{"compound": "Ga2AlN3", "space_group": "No. 186", "method": "WC", "energy relative to the P3m1 order with 33% unlike pairs [meV/atom]": -0.036}